Calculated properties

- ZrTeS4 (P2/m): rVV10 mean atomic volume 24.3 Å3/atom